Computed values

formula	space group	system	functional	ionization potential (IP) [eV]
orthorhombic ordered Cd₀.₅Zn₀.₅Te	Pmc2₁	(010) surface plane, 7.7 Å film	SOGGA	5.13
Ag2MnCr2S6	C2/m	(010) surface, 10.2 Å film	r2SCAN	5.43
rhombohedral AgOSeY	R-3m	(11-20) surface plane, 7.9 Å film	PBEsol	5.03
monoclinic Hf₃Pt₂Se₁₀	C2/m	sheet, 2 layers	GAM	5.17